Computed values

When V substituting for Mo in NbMoCr4 in F-43m (1 in 4) is calculated with GAM, the near-Fermi-level density of states (DOS, window half-width ≈ 0.4 eV) is 1.332 states/eV per atom. We ran r2SCAN+SOC on As_P in BaCu₄P₂ in C2/m (substituted fraction x = 1/10) and found that its near-Fermi-level density of states (DOS, window half-width ≈ 0.4 eV) is 0.343 states/eV per atom. We ran WC on L12 AuCu₃ and found that its near-Fermi-level density of states (DOS, window half-width ≈ 0.4 eV) is 0.297 states/eV per atom. When O_S (site 1 of 2) in Sc₆Ge₂PS₃ in P1̄ (substituted fraction x = 1/9) is calculated with HISS, the near-Fermi-level density of states (DOS, window half-width ≈ 0.4 eV) is 0.170 states/eV per atom.